Formula; Symmetry; Method; Static k value; expt.
HfTi3O8; P-1; r2SCAN; 28.7; -
orthorhombic ordered Ga0.2Al0.8Sb; Imm2, no. 44; r2SCAN and r2SCAN+rVV10; 12.2; -
monoclinic Nb2O5; P21/m, no. 11; r2SCAN and r2SCAN+rVV10; 20.6; Nb2O5 (amorphous): static permittivity 41.4 (ac value)
dorallcharite (TlFe3(SO4)2(OH)6); -; r2SCAN+U and HSE06; 10.0; -
Sr3Sc(BO3)3; R-3; r2SCAN; 11.1; -
rhombohedral CaBi2SnO6; R3, no. 146; r2SCAN; 34.5; -
CaC2-III; C2/m, no. 12; r2SCAN; 8.8; -
Zn2Si2AsP3; C2; r2SCAN; 11.6; -
RbLiCl2; Cmcm; r2SCAN and r2SCAN+rVV10; 7.7; -
hexagonal Ba3Co(CN)3; P63/m, no. 176; r2SCAN; 13.9; -
monoclinic CuNiFe4O8; C2/m, no. 12; r2SCAN+U and HSE06; 14.1; -
tetragonal In2Te2Se; I41md, no. 109; r2SCAN and r2SCAN+rVV10; 8.8; -
Sr3CaSe4; Cmmm; r2SCAN and r2SCAN+rVV10; 10.5; -
rhombohedral MgPtO3; R3c, no. 161; r2SCAN; 11.4; -
monoclinic Rb2Ca2Si3O9; Pc, no. 7; r2SCAN; 6.7; -
monoclinic Ca2MgN2; P21/c, no. 14; r2SCAN; 13.1; -
monoclinic Gd2Ti4O11; C2/c, no. 15; r2SCAN and HSE06; 25.2; -
tetragonal HfTaVO6; P42nm, no. 102; r2SCAN+U and HSE06; 34.2; -
trigonal CaGeSeO6; P312, no. 149; r2SCAN; 9.8; -
orthorhombic La3InO6; Cmc21, no. 36; r2SCAN; 17.7; -
O'3-NaMnO2; -; r2SCAN+U and HSE06; 10.4; -
orthorhombic CaInBr3; Cmcm, no. 63; r2SCAN and r2SCAN+rVV10; 18.1; -
hocartite (Ag2FeSnS4); -; r2SCAN and PBEsol+U; 11.0; -
Sn5O6; P21/c; r2SCAN and r2SCAN+rVV10; 11.5; -